Simulation summary

compound  space group  functional  result
C₆H₁₂O₁₂·2H₂O  P1̄  r2SCAN+rVV10  effective mass mn* for electrons 25° away from [111] 0.55 mₑ; effective mass mn* for electrons 9° away from [111̄] 0.58 mₑ; effective mass mn* for electrons 17° away from [11̄0] 1.2 mₑ
CaYbGe₂N₄  I4̄  r2SCAN shifted to the HSE06 gap  computed absorption onset energy minus bandgap 0.23 eV; direct absorption onset at α = 10 μm⁻¹ 3.19 eV; direct optical absorption coefficient α at λ = 589 nm 0.64 per μm; photovoltaic efficiency limit of a 0.5 μm film from direct optical transitions 16.9 %